First-principles data

wurtzite gallium nitride (P63mc, No. 186), Al-Mn pair (AlGa–MnGa), charge +1, spin 3/2, about C1 symmetry, nucleus: Ga with 4 N at 1.93 to 2.00 Å, 3.21 Å from the atom with the most spin
functional: HSE06
CQ(⁶⁹Ga): 16.6 MHz
η_EFG: 0.42
atomic spin population (Voronoi partitioning): 0.009 electrons
net s-electron spin within the atom's projector augmented-wave sphere: 0.004 electrons
l = 1 component of the spin population in the atom's PAW sphere: 0.007 electrons

HfZrO4 (Pc), Ga on Hf's site next to Y on Hf's site, polar orthorhombic phase, Hf and Zr in alternate (001) planes, charge -1, spin 1/2, about C1 symmetry, nucleus: Ga with 6 O at 1.95 to 2.10 Å, part of the defect, 1.95 Å from the atom with the most spin
functional: DD-PBE0 on HSE06 geometries
remark: a lower, rearranged state exists; the sign means little, as η is near 1
CQ(⁶⁹Ga): -13.7 MHz

beta-Ga2O3 (C2/m), Li on Ga's site next to Zr on Ga's site, charge 0, spin 1/2, on the Ga site with 4 O at a mean 1.84 Å and the Ga site with 6 O at a mean 2.00 Å, about C1 symmetry, nucleus: Ga with 4 O at 1.83 to 1.86 Å, 3.28 Å from the atom with the most spin
functional: DD-PBE0 on HSE06 geometries
remark: the sign means little, as η is near 1
CQ(⁶⁹Ga): 16.2 MHz